Compound & Space group & Functional & R at λ = 450 nm [%] & R at λ = 550 nm [%] & R at λ = 633 nm [%] & R at λ = 650 nm [%] \\
\hline
PdAg12Au3 & P4/mmm & r²SCAN & 59 & 81 & 88 & 89 \\
Y$_{2}$ScS$_{3}$ & P$\bar{3}$m1, no. 164 & r²SCAN & 35 & 75 & 84 & 85 \\
Ta$_{3}$Mo$_{2}$Pt & P4/mmm, no. 123 & r²SCAN & 57 & 64 & 65 & 64 \\
La$_{2}$YNi$_{2}$ & Cmmm, no. 65 & r²SCAN & 59 & 58 & 59 & 60 \\
Y$_{2}$AuAl & P4/mmm, no. 123 & r²SCAN & 49 & 56 & 60 & 60 \\
Pa$_{3}$Be$_{2}$Si$_{4}$ & C2/m, no. 12 & r²SCAN & 52 & 43 & 43 & 44 \\
BaPtZn & Pnma, no. 62 & r²SCAN & 42 & 49 & 59 & 59 \\
Ti$_{5}$MnGa$_{2}$ & I4/mmm, no. 139 & r²SCAN & 55 & 53 & 52 & 53 \\
La$_{3}$Pt$_{2}$Si$_{4}$ & C2/m, no. 12 & r²SCAN & 42 & 39 & 44 & 45 \\
gamma2-CoZn$_{13}$ & - & r²SCAN & 71 & 69 & 67 & 67 \\
Y$_{3}$SbAs$_{2}$ & Immm, no. 71 & r2SCAN+rVV10 & 37 & 37 & 37 & 37 \\
SrAgSn4 & P21/m & r²SCAN & 69 & 72 & 74 & 74 \\